| formula | symmetry | case | theory | remark | result |
|---|---|---|---|---|---|
| amorphous In-Ga oxide (In:Ga = 1:1) | - | O atom (neighbours Ga at 1.86 Å (which has 3 O), Ga at 1.94 Å (5 O), In at 2.07 Å (7 O); 3.32 Å from the defect) at an O vacancy (charge 0; the missing O was bonded to 1 In and 2 Ga; nearest metals Ga at 1.6 Å, In at 1.6 Å, Ga at 2.7 Å, Ga at 3.0 Å and In at 3.2 Å), 1 eV broadening, energy scale calibrated to ZnO's measured peak | LAK with a full core hole on r2SCAN geometries | such values missed their lab check; a learned potential made the glass | O K-edge absorption onset at a cross section of 0.25 Mb 532.00 eV; center of gravity of the O K-edge absorption from 528 to 548 eV 539.00 eV; location of the 1st of 3 maxima in the O K-edge absorption cross-section 533.1 eV; E_peak (O K-edge XAS, 2nd of 3 peaks) 536.7 eV; photon energy at the 3rd of 3 O K-edge absorption maxima 539.9 eV |
| gallium zinc oxide (amorphous, 5 Ga per 1 Zn) | - | O atom (neighbours Ga at 1.96 Å (which has 4 O), Ga at 1.96 Å (5 O), Ga at 2.01 Å (5 O), Ga at 2.12 Å (4 O); 2.38 Å from the defect) at an O vacancy (charge +1; the missing O was bonded to 2 Ga and 1 Zn; nearest metals Ga at 1.6 Å, Ga at 1.7 Å, Zn at 2.2 Å, Ga at 2.9 Å and Ga at 3.2 Å) | LAK on r2SCAN geometries | a learned potential made the glass; this form is never the stable one in HSE06 | integrated s spin density within the atom's PAW sphere 0.017 electrons; l = 1 projected spin population in the atom's PAW augmentation sphere 0.110 electrons |
| hexagonal La2O3 | - | La-site Ta | HSE06 | - | nearest-neighbour Ta–O distance, charge state +2 2.02 Å; Ta displacement from the ideal lattice site, charge state +2 0.23 Å; nearest-neighbour Ta–O distance, charge state 0 1.94 Å; Ta displacement from the ideal lattice site, charge state 0 0.86 Å; nearest-neighbour Ta–O distance, charge state -2 1.93 Å; Ta displacement from the ideal lattice site, charge state -2 0.47 Å |
| an isolated pair of neutral H and Os atoms | - | lowest electronic state found, spin-unrestricted | scalar-relativistic r2SCAN | - | net number of unpaired electrons at 0.3 Å 3; net number of unpaired electrons at 0.35 Å 3; net number of unpaired electrons at 0.4 Å 3; net number of unpaired electrons at 0.45 Å 3; net number of unpaired electrons at 0.5 Å 3; net number of unpaired electrons at 0.6 Å 3 |
| N_O in amorphous In-Ga-Zn-O (In:Ga:Zn = 1:2:1) | - | - | HSE06 (relaxed in HSE06) | a learned potential made the glass; not checked against measurements, and a related check on crystals missed; the sites that gave a value needn't be typical | site-to-site spread (1σ) in the reaction energy of filling V_O from ½N2 (empty q = 0, filled q = -1, EF at the CBM) 0.35 eV; site-to-site spread (1σ) in the reaction energy of filling V_O from ½N2 (empty q = +2, filled q = -1, EF at the CBM) 0.59 eV |
| bare TiN(100) | - | ordered monolayer of the thiol C11H24S (R-SH → RS* + ½ H2, R = undecyl), 3.74 molecules per nm², 1 per cell | r2SCAN+rVV10 on rev-vdW-DF2 geometries | not checked against measurements | energy of reaction per attached molecule starting from the unfunctionalised substrate and the gas (negative if downhill) -2.19 eV; WF of the uncoated surface 2.80 eV |
| aqueous conversion of [Fe(C6H4O2)2(H2O)2]⁻ (distorted octahedral, sextet, ligand bound by 4 phenolic O) to [Fe(C6H4O2)2(H2O)]⁻ (trigonal bipyramidal, sextet, ligand bound by 4 phenolic O) | - | balanced by liquid water; ligand, in any protonation state: catecholate | r2SCAN-D4/SMD//B3LYP-D4 with no outer waters | not checked against measurements | standard Gibbs energy change (ΔG°, 25 °C) 9.4 kJ/mol |
| Al7ScN8 | Cm, #8 | Al-site W, an ordered alloy, on the 2a site with 4 N neighbours at a mean 1.91 Å | HSE06 | - | nearest-neighbour W–N distance, charge state +3 1.85 Å; W displacement from the ideal lattice site, charge state +3 0.06 Å; nearest-neighbour W–N distance, charge state +2 1.91 Å; W displacement from the ideal lattice site, charge state +2 0.17 Å; nearest-neighbour W–N distance, charge state +1 1.94 Å; W displacement from the ideal lattice site, charge state +1 0.30 Å |
| the aqueous conversion of [TiO(C3H2O4)(OH)2]²⁻ (distorted square pyramidal, singlet, ligand bound by 2 carboxyl O) to [TiO(C3H2O4)(OH)2(H2O)]²⁻ (octahedral, singlet, ligand bound by 2 carboxyl O) | - | balanced by liquid water; ligand, in any protonation state: malonate | ωB97M-V/SMD//B3LYP-D4 with no outer waters | not checked against measurements | standard Gibbs energy change (ΔG°, 25 °C) 17.0 kJ/mol |
| α-cristobalite SiO2(101) surface with 4.9 NH2/nm² | - | band of the antisymmetric N-H stretch of weakly hydrogen-bonded NH2 bonded to Si (7 modes per cell) at the reacting site before the step N-H* + HfCl4 → N-HfCl3* + HCl, 1.6 nm² cell | rev-vdW-DF2 | not checked against measurements; one of several forms of this termination | out-of-plane IR intensity per cell 31 km/mol |
| aqueous reaction Si(CH3)2F-OSiH3 + H2O (Si–O cleavage, low-k organosilicate cluster model) | - | 3 further explicit waters, in pure water, associative path | ωB97M-V/SMD//B3LYP-D4 | this method missed its lab check | Gibbs free energy of the reactant complex relative to the separated reactants at 25 °C 26.4 kJ/mol; ΔG‡(TS1) relative to separated reactants (Si–O formation + 2 H transfers, 25 °C) 107.2 kJ/mol; free energy ΔG of the reaction intermediate referenced to infinitely separated reactants (adduct, 25 °C) 94.8 kJ/mol; ΔGPC relative to isolated reactants (T = 25 °C) 30.0 kJ/mol |
| reduced-density amorphous InGaZnO4 (ρ = 5.53 g cm⁻³) | - | O atom (bonded to 3 In and 1 Zn at 1.98 to 2.40 Å), defect-free, quenched sample 6 | LAK on r2SCAN geometries | such values missed their lab check; a learned potential made the glass | ¹⁷O QCC (C_Q) 3.61 MHz |
| the reaction IrH(CO)4(g) + 4 O3(g) → Ir(s) + 4 CO2(g) + 1/2 H2(g) + 4 O2(g) | - | - | CCSD(T) with measured sublimation enthalpies | - | reaction enthalpy ΔH at T = 298 K -15.91 eV |
| SiI* → I* + Si* on Si-precovered Mo(110) (16.9 Si atoms/nm²) | - | 1.12 nm² cell | r2SCAN+rVV10//rev-vdW-DF2 | not checked against measurements; the surface itself rearranges | energy change of the surface reaction, each species adsorbed on its own 0.12 eV |
| monoclinic P21/c HfO2 co-doped with La (6.25%) and Nb (6.25%) on the cation sublattice | - | stress-free, one quasi-random Hf28La2Nb2O64 cell | PBEsol | - | εr^S (static, mean) 20.3; lowest principal low-frequency permittivity at constant strain, electronic plus ionic 16.3; intermediate principal value of the clamped static dielectric tensor 21.2; highest principal static relative permittivity at constant strain 23.4 |
| supported Mo_6 cluster on bare β-phase Si3N4(0001) | - | lowest form found, unreacted with the surface | PBEsol | the same calculation in r2SCAN+rVV10 missed its lab check; an atom lies within the surface; the program warned about an electronic state; a cluster reacted with the surface in this method; the surface is metastable, as it has a lower form; the flat form isn't level | energy released per atom when isolated adatoms aggregate into the cluster (positive if exothermic) -0.06 eV; dissociation energy for loss of one atom as an isolated adatom -0.17 eV; energy per atom relative to the bulk metal 1.16 eV; Eb = (E_slab + n E_atom − E_cluster/slab)/n 5.96 eV; energy required to break up into separate 4- and 2-atom clusters on the surface -2.09 eV; energy required to break up into separate 3- and 3-atom clusters on the surface -1.54 eV |
| ZrO2 | P42/nmc | interstitial Cu | r2SCAN | this charge state isn't settled | nearest-neighbour Cu–O distance, charge state +3 1.94 Å |
| Si substituting for Cu at the (101)[010] symmetric tilt grain boundary in θ-CuAl2 | - | 4.34 solute atoms per nm² | r2SCAN + Landauer transport | this method missed its lab check on pure metals' clean boundaries; a lower structure of the clean boundary exists; the solute hardly binds there; the solute's site lies off the boundary plane; may not be converged | change in specific resistance relative to the clean grain boundary 0.203 fΩ m²; Sharvin-corrected specific resistance 0.871 fΩ m²; average reflection probability R 46.0 %; G/A (Landauer) 0.5275 ×10¹⁵ S/m² |
| Cu2O(100) with bridging OH at an areal density of 5.6/nm², standing in for copper's native oxide | - | reaction AlMe3 → C3H8Al* + H* (by C-H scission; AlMe3 = trimethylaluminium), 1.43 nm² cell | rev-vdW-DF2//r2SCAN+rVV10 | not checked against measurements | ΔE_rxn (separated reactants → adsorbed products) -0.71 eV |
| SiO2-capped Si0.75Ge0.25(110) pseudomorphically strained to silicon | - | O atom (bonded to 2 Si at 1.62 Å with an angle of 147°; 1.6 Å from the defect's centre; 1.9 Å into the amorphous SiO2 from the interface) at a Si dangling bond (backed by two O and one Si) (charge 0; spin moment 1 μB; 1.4 Å into the amorphous SiO2 from the interface) in a stack | HSE06 | one small model of the interface | ground-state O partial charge from intrinsic atomic orbitals -0.90 e |
| Al-terminated Al3Ti(110) slab with adsorbed cyclo[CH2CH2CH2CH2CH2CH2] | - | - | optB88-vdW//rev-vdW-DF2 | the same calculation in rev-vdW-DF2 missed its lab check on binding energies | ΔG of adsorption at 200 °C and a pressure of 10 Pa, harmonic adsorbate model 0.59 eV; ΔG of adsorption at 300 °C and a pressure of 10 Pa, harmonic adsorbate model 0.81 eV; ΔG of adsorption at 400 °C and a pressure of 10 Pa, harmonic adsorbate model 1.02 eV |
| slab model of the monoclinic Hf0.5Zr0.5O2 (-101) surface (P21/c, free-standing, 8 cation layers) | - | Hf and Zr in alternate planes, with 1 × (O added as a peroxide) on each face per 35 Å² cell | r2SCAN+rVV10 | not checked against measurements; the k-mesh can miss a band edge | EEA from the bulk CB edge on the high-vacuum-level side of the film 4.01 eV; electron affinity E_vac − EC (bulk EC, lower of the two faces' vacuum levels) 2.84 eV |
| Sr-Sn co-doped wurtzite GaN with 4.17% Sr and 4.17% Sn on the cation sites | - | stress-free, one quasi-random Ga44Sr2Sn2N48 cell | r2SCAN+rVV10 | not checked against measurements | stiffened longitudinal acoustic velocity along c 7.69 km/s |
| CH2OH_ad → CHOH_ad + H_ad on RhSi(011) (MnP-type, Si-terminated, axes b < a < c) | - | - | RPBE//rev-vdW-DF2 | not checked against measurements | energy change of the surface reaction, each species adsorbed on its own 0.53 eV |